Calculated properties

[r2SCAN molecular dynamics] clean W(110) surface after addition of 28.3 F/nm², recoil ejection of F from the surface, outermost F coordinated to 1 W of the surface, one run after a 6.796 eV kick straight out along the normal, lateral cell area 0.85 nm², 0 K: peak restoring force on F = 4.76 eV/Å, outward z-displacement of F at max. force = 0.45 Å, polar ejection angle θ as the F clears the surface = 8 deg, kinetic energy of the outgoing fluorine atom transverse to the surface normal as it comes free = 0.02 eV, E_kin of the slab at the instant the ejected F clears the surface = 0.48 eV, max atomic displacement (slab atoms, at the time of F escape) = 0.32 Å